Q: What does harmonic transition-state theory on r2SCAN+rVV10//rev-vdW-DF2 give for CH3CH2CH(ads) → CH3CH2C(ads) + H(ads) on Al-terminated Ni2Al3(10-11) (remark: the same calculation in rev-vdW-DF2 missed its lab check on barriers)?
A: The log10 k_f(200 °C) in s⁻¹ is 1.0, the log10 k_f(300 °C) in s⁻¹ is 3.2, the log10 k_f(400 °C) in s⁻¹ is 4.7 and the log10 of the reverse rate constant in s⁻¹ at 300 °C, per site at unit coverages is -3.2.